r2SCAN+U+rVV10 gives Cr3TeI7 (P3m1, trigonal) a 3d orbital population per Cr atom (occupied states) of 4.7, a normalized first moment of the occupied Cr 3d projected density of states about the VBM of -2.46 eV, a 5s orbital population per Te atom (occupied states) of 1.9, a normalized first moment of the occupied Te 5s projected density of states about the VBM of -10.47 eV, a 5p orbital population per Te atom (occupied states) of 4.3 and a normalized first moment of the occupied Te 5p projected density of states about the VBM of -1.94 eV.